DFT results

Calculations on mercury zinc iridium telluride (Hg$_{2}$Zn$_{33}$IrTe$_{36}$) (Pmm2) with r²SCAN yield a ΔE$_{f}$ of -0.51 eV per atom. With LDA, we obtain for Pt (P6$_{3}$/mmc) an elastic shear modulus of 61 GPa and a Young's modulus of 172 GPa. Measurements on Pt (Fm-3m) find a Young's modulus of 168 GPa (isotropic). Measurements on Pt (fcc, Fm-3m) find a shear modulus of 61 GPa (commercial purity). Calculations on a Mo$_{3}$ON(01$\bar{1}$2) slab (P$\bar{3}$m1) with r²SCAN yield a surface formation energy of 2.10 J/m². With r²SCAN+U, we obtain for ZnMn3TeO10 (P42nm) a ΔE$_{f}$ of -1.61 eV per atom. Calculations on lithium silver arsenide (Li$_{7}$Ag$_{2}$As$_{3}$) (P6$_{3}$cm) with r²SCAN+rVV10 yield a ΔE$_{f}$ of -0.63 eV per atom. With r²SCAN+rVV10, we obtain for Na3VSe4 (Pnma) an atomic volume of 25.0 Å³ per atom. Calculations on antifluorite Li$_{2}$O (gap: HSE06, wavelength: 355, thickness: 500) with an independent-particle absorption spectrum (r²SCAN, shifted to HSE06's gap) yield a calculated blueshift of the optical absorption onset from the electronic band gap of 0.51 eV, a n(355 nm) of 1.66 and a double refraction for 355 nm light of 0.000. In the lab, it shows a refractive index of 1.644 (at 589.3 nm, 293 K). With r²SCAN, we obtain for Ga$_{12}$SrO$_{19}$ magnetoplumbite a magnetization M of 0.00 μB/atom.